Q: What does r2SCAN give for an O atom (bonded to 2 In and 2 Zn; 2.73 Å from the defect) at an O vacancy holding two H (charge +2; as one H on metal and a hydroxyl; the missing O was bonded to 1 In and 3 Zn; nearest metals Zn at 1.9 Å, In at 1.9 Å, Zn at 2.0 Å, Zn at 3.1 Å and Zn at 3.2 Å) in low-density amorphous structure of InGaZnO4 at 4.75 grams per cubic centimetre (remark: such values missed their lab check; a learned potential made the glass)?
A: The C_Q(¹⁷O) is 2.34 MHz and the electric field gradient asymmetry parameter is 0.82.